| formula | space group | system | functional | interatomic separation r(Ti-N) for the 3 N atoms closest to Ti [angstrom] | radial force constant k_r between Ti and each of its 3 nearest N neighbours [eV/Å²] | d(Ti–N) for the 4th nearest N atom [angstrom] | Ti–N stretching force constant for the 4th nearest N atom [eV/Å²] |
|---|---|---|---|---|---|---|---|
| wurtzite AlN | P63mc | Ti on Al's site, charge +1 | r2SCAN | 1.92 | 13.6 | 1.93 | 11.6 |